r²SCAN ΔSCF run on amorphous InGaZnO4, In atom (with a share of the trapped electrons; neighbours O at 2.15, 2.18, 2.25 and 2.29 Å; nearest metal In at 2.82 Å; 4.57 Å from the defect) at interstitial H (charge -1; as a hydroxyl; nearest metals In at 2.5 Å, In at 2.5 Å, In at 2.6 Å, Zn at 2.9 Å and Ga at 3.1 Å) (remark: not checked against measurements; a learned potential made the glass; metals trap two of the electrons, and in HSE06 such forms are almost never as stable as charge +1; includes a lasting rearrangement of the glass; without the cell's charged background, about 0.2 eV higher per unit of positive charge) finished: In 3d XPS binding energy shift vs. the mean over In atoms in the defect-free film = -0.25 eV